Calculations on H interstitial near the interface of SiO$_2$ and Si$_{0.75}$Ge$_{0.25}$(110) strained to Si (9.4 Å deep in Si$_{0.75}$Ge$_{0.25}$ (interface 2), coordination 1 Ge + 1 Si in charge state +1, 1 Si in charge state -1) with HISS (remark: one site in one model; a metastable level in HSE06; includes a wider rearrangement of the stack; its depth differs with its charge; the same calculation in HSE06 missed its lab check) yield a trap energy E$_T$ − E$_V$ for the 0/-1 transition, with respect to the Si$_{0.75}$Ge$_{0.25}$ valence band of 0.58 eV.
Calculations on interstitial P in IrO2 [P42/mnm] (under 1 bar of P2, if no compound forms) with PBEsol on rescaled r²SCAN geometries (remark: not checked against measurements) yield a log₁₀ c$_{eq}$ (dissolved P atoms per host atom, T = 100 °C) of -23.1, a log₁₀ c$_{eq}$ (dissolved P atoms per host atom, T = 400 °C) of -15.2 and a log₁₀ c$_{eq}$ (dissolved P atoms per host atom, T = 800 °C) of -11.5.
With DD-r²SCAN, we obtain for Zr on Si's site next to interstitial H in α-quartz SiO2 [P3221] (net spin 1 μB at charge 0 and 0 μB at charge -1, in a metastable form at charge -1) (remark: one charge is never the lowest (negative U); such values missed their lab check) a vertical emission energy for radiative capture of an electron by the defect in charge state 0 of 0.09 eV, a vertical absorption energy for exciting an electron from the defect at charge -1 to the conduction band of 6.45 eV, a vertical luminescence energy for valence-band hole capture, initial defect charge -1 of 4.14 eV and a vertical valence-band-to-defect transition energy, initial charge 0 of 10.49 eV.
With hybrid DFT (HSE06), we obtain for the fluorine-on-oxygen substitutional defect in InGaZnO$_4$ (amorphous) (first coordination shell of the O site before defect formation: Ga 1.90 Å, Zn 2.13 Å, In 2.18 Å, In 2.25 Å) (remark: a learned potential made the glass; not checked against measurements; one site in one model) a Fermi level, counted upwards from the conduction band minimum, at which the ion takes two electrons and parts into a neutral O vacancy and a distant ion (charge +1) of 0.64 eV.
With r²SCAN+rVV10, we obtain for the band of the antisymmetric deformation of CH3 bonded to N (mixed with the umbrella of CH3 bonded to N; the higher in wavenumber of 2 such; 16 modes per cell) at the reacting site after the step Ti(NMe2)4 → Ti(NMe2)3* + NMe2* on clean Ir(111) (simulation cell of 1.0 nm²) (remark: not checked against measurements; the product may have lower forms) an IR intensity per cell from the dynamic dipole normal to the surface of 14 km/mol.
With LAK ΔSCF on r²SCAN geometries, we obtain for a Ga atom (with a share of the trapped electrons; neighbours O at 1.86, 1.87 and 1.89 Å; nearest metal In at 2.53 Å; 1.68 Å from the defect) at an O vacancy holding one H (charge -1; as H on metal; the missing O was bonded to 2 In and 1 Ga; nearest metals Ga at 1.7 Å, In at 1.8 Å, In at 2.2 Å, Ga at 3.1 Å and Ga at 3.4 Å) in amorphous In-Ga-Zn oxide (In:Ga:Zn = 3:2:1) (remark: not checked against measurements; a learned potential made the glass; it may ionize in a larger cell; metals trap two of the electrons, and in HSE06 such forms are almost never as stable as charge +1; without the cell's charged background, about 0.2 eV higher per unit of positive charge) a Ga 2p binding energy relative to the average for gallium in the defect-free film of -0.81 eV.
With r²SCAN+rVV10, we obtain for monoclinic Hf$_{0.5}$Zr$_{0.5}$O$_2$ (P21/c) alloyed with Ga and P at 3.12% and 3.12% of the metal sites, respectively (zero pressure, one Hf$_{15}$Zr$_{15}$GaPO$_{64}$ SQS) (remark: not checked against measurements) a relative energy with respect to the ferroelectric Pca2_1 phase of -42.9 meV per formula unit.
With DD-PBE0 on HSE06 geometries, we obtain for C on O's site next to C on O's site in HfO2 [Pca21] (charge -1, spin 1/2, on the O site with 4 Hf at a mean 2.18 Å and the O site with 4 Hf at a mean 2.18 Å, about C1 symmetry, nucleus: Hf with 6 O at 2.04 to 2.26 Å and 1 C at 2.45 Å, 3.55 Å from the atom with the most spin, mean of 2 alike) (remark: the electron may be partly the host's own) a Voronoi spin population of the atom of 0.067 electrons.
With HSE06-D3(BJ)//r²SCAN+rVV10 with a CCSD(T) cluster correction, we obtain for the reaction N-Si(SiCl3)(NH2)2* + NH3 → N-Si(NH2)3* + SiHCl3 (co-reactant's ligand exchange; following N-H* + Si2Cl6 → N-Si(SiCl3)Cl2* + HCl and then N-Si(SiCl3)Cl2* + NH3 → N-Si(SiCl3)Cl(NH2)* + HCl and then N-Si(SiCl3)Cl(NH2)* + NH3 → N-Si(SiCl3)(NH2)2* + HCl; the grafted Si is bonded to one NH of the surface; SiCl3 = trichlorosilyl) on NH$_2$/NH-terminated β-Si$_3$N$_4$(0001) (6.0 and 6.0 nm⁻², respectively) (simulation cell of area 1.50 nm²) (remark: not checked against measurements) an adsorption energy E$_{ads}$ of the reactant (negative = exothermic) of -0.38 eV, an overall reaction energy ΔE (isolated reactants → isolated products) of -0.38 eV, a net energy change for adsorption plus surface reaction, starting from separated reactants and excluding product desorption of -0.97 eV and a desorption energy of the gaseous byproduct of 0.59 eV.
With DFT (r2SCAN), we obtain for interstitial Nb in TaC [Fm-3m] (remark: not checked against measurements) a Nb defect formation energy (reference: elemental bulk Nb) of 11.83 eV.
Calculations on a zirconium–vacancy defect pair (Zr$_{\mathrm{Al}}$–V$_{\mathrm{Al}}$) in w-AlN (charge +1, spin 3/2, about Cs symmetry, nucleus: N with 3 Al at 1.89 to 1.94 Å and 1 Zr at 2.93 Å, 3.55 Å from the atom with the most spin) with hybrid DFT (HSE06) (remark: the ground state is unsure) yield a ¹⁴N HFC principal value A$_{ii}$ (lowest in magnitude) of -2.59 MHz, a principal component of A(¹⁴N) with the second-largest magnitude of -2.64 MHz, a ¹⁴N hyperfine A-tensor eigenvalue with the largest absolute value of 34.0 MHz and a core contribution to A$_{iso}$(¹⁴N) of -12.2 MHz.
Calculations on an N vacancy in the near-interface region of SiO$_2$ on polar-face Al$_{0.25}$Ga$_{0.75}$N (3.9 Å into the Al0.25Ga0.75N from interface 1, the metal face, (0001), of Al0.25Ga0.75N against SiO2, total charge +1, reaction: the N vacancy + H2 → 2 H on its cations) with DFT (r2SCAN) (remark: one path at one site in one model; the H2 is bound to the site; an end point may not be fully relaxed; more than one step, with one saddle converged; a doubtful saddle; no saddle lies above both ends; the path dips below its end; only H's modes are counted; not checked against measurements) yield a ΔZPE of the forward barrier for H of 0.000 eV, a zero-point energy correction to the forward activation energy, with deuterium of 0.000 eV, a zero-point shift of the backward barrier, protium of 0.036 eV, a ZPE correction to the reverse activation energy (D) of 0.025 eV, a ZPE correction to the reaction energy (H) of -0.036 eV and a zero-point energy correction to the reaction energy, with deuterium of -0.025 eV.
With r²SCAN+rVV10, we obtain for the reaction Si-O + H2S → Si-SH + H-O of one molecule with one Si-O bond in organosilicate glass (SiCOH) with CH2 as a quarter of its bridges (modelled as Si32C16O48H32) (at one 1.62 Å bond picked as typical, with the attacked Si bonded to 4 O, and the leaving O to 2 Si at an angle of 136° to the bond, in the product) (remark: the glass is a bond-switching model) an atoms-in-molecules (AIM) charge on the Si undergoing attack of 3.13 e, a Bader effective charge of the departing O atom of -1.49 e, a q$_{Bader}$(S of the molecule) of -0.68 e and a Bader effective charge of the H atom that undergoes transfer of 0.68 e.
Calculations on Hf(CpH) adsorbed on Hf/N-terminated HfN(100) with r²SCAN+rVV10//rev-vdW-DF2 (remark: the same calculation in rev-vdW-DF2 missed its lab check; some starts fell apart, so it may be short-lived) yield a formation energy w.r.t. Hf(s) + CH$_4$(g) + H$_2$(g) of 5.96 eV.
Calculations on an O atom (bonded to 1 In and 1 Ga; to 1 In and 2 Ga without the defect; 2.92 Å from the defect) at an O vacancy holding two H (charge +2; as one H on metal and a hydroxyl; the missing O was bonded to 2 In and 1 Ga; nearest metals Ga at 1.8 Å, In at 2.3 Å, In at 2.9 Å, In at 3.7 Å and Ga at 3.7 Å) in amorphous In-Ga oxide (In:Ga = 1:1) with DFT (r2SCAN) (remark: such values missed their lab check; a learned potential made the glass) yield a C_Q(¹⁷O) of -5.36 MHz and an electric field gradient asymmetry parameter of 0.85.
Calculations on the reaction Cu(hfac)(cod)* → Cu(hfac)* + cod* on Al-terminated θ-CuAl2(001) precovered with 3.8 C2H5 per nm² (1.83 nm² cell, cod: 1,5-cyclooctadiene, hfac: hexafluoroacetylacetonate) with harmonic transition-state theory on rev-vdW-DF2 (remark: this method missed its lab check on clean surfaces' barriers; the surface itself rearranges; the layer rearranges into a higher form than its reference, and a lower one may exist; may be too fast, as any rise to the separated fragments isn't counted; further bonds break past the saddle) yield a base-10 logarithm of the reaction probability per incident gas molecule at 300 °C, if not blocked by the layer of 0.0.
With HSE06+D3(BJ)//r²SCAN+rVV10, we obtain for a 4-atom tungsten nucleus on the clean monoclinic WO$_3$(001) surface (most stable structure located, not reacted with the substrate) (remark: the same calculation in r2SCAN+rVV10 missed its lab check; may include a change of the surface itself; an atom lies within the surface; includes a change of depth between the clusters; rests on an intact structure that is metastable against reacting with the surface; the program warned about an electronic state) a splitting energy into 2-atom + 2-atom adsorbed clusters of 0.80 eV.
Calculations on the gas-phase dissociation ScCp2(SiH3)⁻ → ScCp2 + SiH3⁻ with ωB97M-V//ωB97X-D3(BJ) (remark: not checked against measurements) yield a reaction energy for dissociation at 0 K of 1.78 eV.
Calculations on an O atom (bonded to 1 In and 3 Zn; 2.95 Å from the defect) at interstitial H (charge -1; as H on metal; nearest metals Zn at 1.6 Å, In at 2.0 Å, In at 2.7 Å, Zn at 2.7 Å and Zn at 2.8 Å) in a-In-Zn-O (cation ratio In:Zn = 1:1) with DFT (r2SCAN) (remark: such values missed their lab check; a learned potential made the glass; usually not the lowest form at this charge; includes a lasting rearrangement of the glass) yield a C_Q(¹⁷O) of -1.59 MHz and an electric field gradient asymmetry parameter of 0.66.
With TASK on r²SCAN geometries, we obtain for α-Ga$_2$O$_3$:Sb (R-3c) with Sb_Ga on 3.12% of Ga sites, 1.3×10²¹ cm⁻³ (neutral dopants in a periodic supercell, undoped r2SCAN lattice parameters, without SOC) (remark: not checked against measurements) a mean energy of the Sb p level in the conduction band above the valence band edge of 7.23 eV, a bottom of the Sb p level in the conduction band (above the valence band edge) of 7.02 eV, a top of the Sb-p-derived conduction-band states above the valence band maximum of 7.39 eV, a percentage filling of the Sb-p level within the conduction band of 0.0 % and a share on Sb of the Sb p level in the conduction band of 37 %.
Calculations on a Zn atom (neighbours O at 1.94, 1.94, 1.96 and 2.06 Å; nearest metal Ga at 2.91 Å; 4.58 Å from the defect) at an O vacancy holding one H (charge 0; as H on metal; the missing O was bonded to 1 Ga and 3 Zn; nearest metals Zn at 1.9 Å, Zn at 2.1 Å, Ga at 2.1 Å, Zn at 3.0 Å and Ga at 3.3 Å) in a-Ga-Zn-O (cation ratio Ga:Zn = 1:1) with LAK on r²SCAN geometries (remark: not checked against measurements; a learned potential made the glass; the structure isn't a minimum in HSE06; it may ionize in a larger cell; the isotropic part lacks core polarization; this form is never the stable one in HSE06) yield an isotropic HFCC of ⁶⁷Zn of 32.0 MHz, a smallest-magnitude principal value of the ⁶⁷Zn hyperfine tensor of 31.4 MHz, a principal ⁶⁷Zn HFCC (middle in magnitude) of 32.1 MHz and a principal value of A(⁶⁷Zn) with the largest magnitude of 32.6 MHz.
With rev-vdW-DF2 on r²SCAN+rVV10 geometries, we obtain for the reaction Ca-O + NH3 → Ca-NH2 + H-O of one molecule with one Ca-O bond in CaMgSi$_2$O$_6$ glass (minimum encountered when sampling such bonds) (remark: barely checked against measurements; a learned potential made the glass; probably about 0.2 eV too low, to judge by coupled cluster on molecules; the search is unsure in glasses with a metal; the attacked bond doesn't fully break) a reaction barrier measured from the free molecule and the empty glass of 0.83 eV.
Calculations on an O atom (bonded to 3 In and 1 Zn at 2.03 to 2.19 Å) in a-In-Zn-O (cation ratio In:Zn = 2:1) (no defects, quench #6) with HSE06 on r²SCAN geometries (remark: such values missed their lab check; a learned potential made the glass) yield a C_Q(¹⁷O) of 1.36 MHz.
Calculations on a substitutional iron impurity in W [Pm$\bar{3}$n] (lowest-energy inequivalent site) with RPBE on r²SCAN geometries (remark: not checked against measurements) yield a Fe defect formation energy (reference: elemental bulk Fe) of 0.42 eV.